crystal & space group & theory & result \\
\hline
Y₆TeSe₅ & C2/m & r2SCAN+rVV10 & colour CIELAB (L*) 76; colour CIELAB (a*) 4; colour CIELAB (b*) 41; colour CIELAB (C*) 41 \\
Sr4BiP2 & I-42d & r2SCAN+rVV10 & field gradient Vzz (Sr) -3.18 ×10²¹ V/m²; field gradient's asymmetry (Sr) 1; quadrupole coupling size (Sr) 23.4 MHz; highest NQR line (Sr) 3.57 MHz; field gradient Vzz (Bi) 11.7 ×10²¹ V/m²; field gradient's asymmetry (Bi) 0.00 \\